DFT results

compound; symmetry; case; method; remark; result
Y3FeAg; -; (010)-oriented slab, film thickness ~8 Å, plane indexed on the ordered lattice, Zn replacing the outermost Ag atoms; PBEsol; -; N(E) within ~0.2 eV of E_F 1.069 states/eV per atom
Ba3ZnNi2O6; C2, monoclinic; -; PBEsol; -; magnetization M 0.33 μB/atom
Hf2NiCu3Ga2; P3m1; -; HSE06; -; computed band gap 0.00 eV
YbHg3; P63/mmc, hexagonal; -; r2SCAN; doubtful: two programs disagree under PBEsol; formation enthalpy -0.54 eV/atom
Zr2Ir2SiGe; Pmn21; -; r2SCAN; -; "polycrystalline transverse sound velocity 3.107 km s⁻¹; Θ_D (elastic) 405.3 K"
(110)-oriented KBaSb surface; F-43m, cubic; 14.4 Å thick; HSE06; -; "average distance from each atom to its closest neighbor 3.494 angstrom; distance between the top and bottom atomic planes of the slab 12.19 angstrom; minimum distance between any two atoms 3.409 angstrom"
Ca4Au3Sb; I4/mmm, tetragonal; neutral Vac_Sb center, 32-atom supercell, elemental reference states; PBEsol; doubtful; E_form 1.92 eV
Zr3GaN; Cmcm, orthorhombic; -; r2SCAN-L; -; N(E) within ~0.4 eV of E_F 0.587 states/eV per atom
Mg3Y3AuCu2; P-62m, hexagonal; -; HSE06; -; N(E) within ~0.2 eV of E_F 0.719 states/eV per atom
KNa2YBrCl5; P1, triclinic; -; PBEsol; doubtful; harmonic average of the effective mass of holes over crystal directions 2.918 mₑ
(11-20)-oriented NaMgCuF6 surface; P312, trigonal; 7.7 Å thick; r2SCAN; doubtful: the run may have ended in a false, metastable or unconverged electronic or spin state; ionisation energy 8.69 eV
TiAgIn; C2/m, monoclinic; -; HSE12; -; computed band gap 0.00 eV
MgZn3S4; Pmm2; In substituting for Mg, 1 in 4; r2SCAN; -; "total magnetization of the cell 0.924 μB; largest local magnetic moment (spin contribution) 0.248 μB"
B2 CoGa; -; Ta_Co center, substitution level 1/16; PET-OMat-S (machine-learned potential); -; substitution energy E_sub 1.70 eV
Ta6V7; R-3m, rhombohedral; -; PET-OMat-S (machine-learned potential); -; volume per atom 15.8 Å^3/atom
Ta3W2Mo3; Immm; (100) surface, 6.4 Å film; BLYP; doubtful: it includes the strain energy of another functional's geometry; surface energy per unit area 3.04 J/m2
G-phase MnAl12; -; In_Al center, substitution level 1/24; PET-OMAD-S (machine-learned potential); -; substitution energy E_sub 0.63 eV
MgCu2SbS4; I-42m, tetragonal; neutral Sb_Mg center, 32 atoms/cell; r2SCAN+D3(BJ)+SOC; -; N(E) within ~0.4 eV of E_F 0.313 states/eV per atom
TiMo; Pmmn; -; r2SCAN; -; N(E) within ~0.4 eV of E_F 1.100 states/eV per atom
(100)-oriented TbNi2P2 surface; I4/mmm, tetragonal; 5.7 Å thick; PBEsol; -; magnetization M 1.20 μB/atom
rock-salt yttrium monoselenide; Fm-3m, cubic; Te_Se center, substitution level 1/27; LDA; -; N(E) within ~0.4 eV of E_F 0.469 states/eV per atom
Ge11Si; P-4m2, tetragonal; neutral Si_Ge center (site 3 of 6), 24 atoms/cell; r2SCAN; -; "average displacement of first-nearest-neighbor atoms away from the defect site -0.037 angstrom; largest displacement magnitude among host-lattice atoms 0.038 angstrom"
Mg2AgInSe4; Cm, monoclinic; -; optPBE-vdW; -; "computed max. energy gap near E_F 0.207 eV; computed ε(lowest unoccupied) − ε(highest occupied) 0.207 eV"
Ta3Ni; Pm-3n; Au substituting for Ni, 1 in 8; LDA; doubtful: it includes the strain energy of another functional's geometry; substitution energy E_sub 0.04 eV
La4AgZn2Al; R-3m, rhombohedral; Sn_Al center, substitution level 1/4; HSE06; -; substitution energy E_sub -0.80 eV
La5IrGa2; Pbam, orthorhombic; -; r2SCAN; -; formation enthalpy -0.63 eV/atom
Zr2Sn3S3Se7; P1, triclinic; neutral Vac_Se center (site 4 of 7), 30-atom supercell, elemental reference states; HSE06+D3(BJ); doubtful: it includes the strain energy of another functional's geometry; E_form 1.41 eV
(001)-oriented LaCoGe2 surface; Cmcm, orthorhombic; 8.4 Å thick; r2SCAN; -; computed band gap 0.00 eV
AgPd2AuO4; P2/m, monoclinic; N_O center (3-fold site), substitution level 1/12; r2SCAN+D3(BJ)-ATM; -; substitution energy E_sub 2.93 eV
(110)-oriented MnFeAs surface; F-43m, cubic; 5.7 Å thick; r2SCAN; doubtful; computed band gap 0.00 eV
(0001)-oriented MgAg3 surface; P63/mmc, hexagonal; 4.7 Å thick; HSE06; -; computed band gap 0.00 eV
Mg4Sc5Al; P4/mmm; (110) surface, 7.4 Å film; HSE06; doubtful: it includes the strain energy of another functional's geometry; surface energy per unit area 1.23 J/m2